Compound; System; Theory; Remark; n-type SBH difference between polarization states (away from minus toward the electrode) [eV]
Pca2_1 Hf0.5Zr0.5O2(111) ferroelectric capacitor with Rh(111) electrodes under short-circuit boundary conditions; 6 cation planes thick, ordered alloy, fcc Rh strained to fit the film, abrupt single-domain model, polarization counted from cubic fluorite, with 1/2 N added for each outermost cation at its top interface, at the top electrode; RPBE on r2SCAN+rVV10 geometries; "the same calculation in r2SCAN+rVV10 missed its lab check; includes any change in the interface's bonding"; 0.29